Computed values

(211)-oriented Ag₇Pd surface (No. 225) by r2SCAN → surface energy per unit area 1.1 J m-2
La2Zn3Al6 (P-62m) by r2SCAN → middle principal plasma frequency normalised by the highest 0.67, flat-surface solar absorptance 41 %, T_vis (daylight, 10 nm thick film) 12 %, plasmonic FOM (−Re ε/Im ε) at 633 nm 0.00, R at 633 nm 63 %, polarised reflectance contrast ΔR at 633 nm 2 points
Zn₃SeS₂ (No. 9) by r²SCAN+rVV10 → volume 20 Å³/atom
AuCdO₂ (No. 2) by HSEsol → magnetic moment 0.0 μ_B/atom
ScIn (P4/mmm) by r2SCAN → volume 22 Å³/atom
GaTiFe₂ (No. 225) by r2SCAN → ΔH_f -0.2 eV atom⁻¹
HgSnGeAsP (Pm), (012) surface by r2SCAN → surface energy per unit area 0.6 J m-2
ZnBi₂O₅ (No. 61) by r2SCAN → compression modulus 107 GPa